baddeleyite (zirconia), Cl substituting for O (Cl_{O}), +2 charge state, spin-1/2, at the O site with 3 Zr neighbors at an average distance of 2.09 Å, near-C1 symmetry by r2SCAN on HSE06 geometries (remark: this charge is never the stable one) => total spin-up minus spin-down population of the Cl atoms 0.17 electrons, total spin-up minus spin-down population of the O atoms 0.86 electrons, total spin-up minus spin-down population of the Zr atoms -0.03 electrons